Within DFT (r2SCAN), ZrNa2SeS2 (space group C2/m) is found to have an electron effective mass at 2° from the a axis of 0.61 m_0, an electron effective mass at 2° from c* of 1.6 m_0 and an effective mass of electrons along the crystallographic b axis of 2.5 m_0.
Within r²SCAN+rVV10, Cs2CaMgSb2 (space group P-4m2) is found to have an in-plane electron effective mass m*ab of 0.22 m_0 and a conduction-band effective mass along c of 0.45 m_0.